Simulation summary

Compound & Symmetry & System & Theory & Remark & Result \\
\hline
monoclinic HfO2 & P21/c & Ta on Hf's site next to interstitial N & PBE0 & Ta_Hf–N_i(-2) can rearrange into a lower defect; Ta_Hf–N_i can rearrange into a lower defect & transition level above valence band (0/-2) 3.87 eV; transition level above valence band (-2/-3) 5.69 eV \\
MnHP2O7 & P21/c & (001) face, top layer Mn, then HO4 & r²SCAN+U & - & moment within spheres of topmost atoms (Mn) 3.25 μB \\